First-principles data

Within r2SCAN, Hf_i diffusion in sinoite (Si2N2O) (path: the lowest for long-range travel along one line, charge +2) (remark: the supercell may bias an open shell's anisotropy; not checked against measurements) is found to have a diffusion barrier at -1.5% volume change under isotropic (hydrostatic) strain of 1.281 eV, a diffusion barrier at +1.5% volume change under isotropic (hydrostatic) strain of 1.187 eV, a migration energy at -2% biaxial strain in the (001) plane of 1.433 eV, a migration energy at +2% biaxial strain in the (001) plane of 0.977 eV, a migration energy at -1% strain under uniaxial stress along [100] of 1.263 eV and a migration energy at +1% strain under uniaxial stress along [100] of 1.217 eV. Br_i diffusion in rutile SnO2 (path: the lowest for long-range travel along one line, charge +1) was studied in r2SCAN (remark: a rival form or path lies close; not checked against measurements), where its diffusion barrier at -1.5% volume change under isotropic (hydrostatic) strain equals 0.400 eV, its diffusion barrier at +1.5% volume change under isotropic (hydrostatic) strain equals 0.431 eV, its migration energy at +2% biaxial strain in the (001) plane equals 0.211 eV, its migration energy at -1% strain under uniaxial stress along [100], most favorable orientation equals 0.436 eV and its migration energy at +1% strain under uniaxial stress along [100], most favorable orientation equals 0.399 eV. Within r2SCAN, W_i diffusion in zircon-type ZrSiO4 (path: the lowest for long-range travel along one line, charge +2) (remark: a change of spin could lower the barrier; the supercell may bias an open shell's anisotropy; not checked against measurements) is found to have a diffusion barrier at -1.5% volume change under isotropic (hydrostatic) strain of 1.192 eV, a diffusion barrier at +1.5% volume change under isotropic (hydrostatic) strain of 1.052 eV, a migration energy at -2% biaxial strain in the (001) plane of 1.408 eV, a migration energy at +2% biaxial strain in the (001) plane of 0.811 eV, a migration energy at -1% strain under uniaxial stress along [100], most favorable orientation of 1.247 eV and a migration energy at +1% strain under uniaxial stress along [100], most favorable orientation of 1.098 eV.